DFT results

Crystal; Case; Method; Remark; Result
an O vacancy with added NH near the interface of orthorhombic HfO2(100) on amorphous SiO2; 0.3 Å into the orthorhombic HfO2 from interface 1; r²SCAN; "one site in one model; the passivant doesn't stay bonded at the defect; includes a wider rearrangement of the stack; its depth differs with its charge; not checked against measurements"; binding energy (positive if bound) relative to a free NH radical (Fermi level at the VBM of orthorhombic HfO2) 3.63 eV
an O vacancy with added NH near the interface of amorphous SiO2 on amorphous InGaZnO4; 0.7 Å into the amorphous InGaZnO4 from interface 2; r²SCAN; "one site in one model; not checked against measurements"; binding energy (positive if bound) relative to a free NH radical, charge 0 before and after 5.82 eV
O vacancy with added NH near the interface of SiO2 on the polar faces of 4H-SiC (model 3); a-SiO2, 0.8 Å from interface 1 with the Si-terminated (0001) face of 4H-SiC; r²SCAN; "one site in one model; not checked against measurements"; "binding energy (positive if bound) relative to a free NH radical, charge 0 before and after 5.32 eV; binding energy (positive if bound) relative to a free NH radical (Fermi level at the VBM of 4H-SiC) 5.32 eV; binding energy (positive if bound) relative to a free NH radical (Fermi level at mid-gap of 4H-SiC) 5.32 eV; binding energy (positive if bound) relative to a free NH radical (Fermi level at the CBM of 4H-SiC) 5.32 eV"